r2SCAN run on LaAuS2 (No. 57) finished: volume = 23.1 Å³ per atom